Q: What does HISS give for an O vacancy near the interface of SiO2 on the polar faces of 4H-SiC (0.9 Å into the amorphous SiO2 from interface 1, the Si face, (0001), of 4H-SiC against SiO2, at a site bonded to 2 Si) (remark: one site in one model; shallow levels aren't counted)?
A: The stable charge state at the VBM of 4H-SiC is 2 e and the equilibrium defect charge with E_F aligned to the bottom of the conduction band of 4H-SiC is 0.00 e.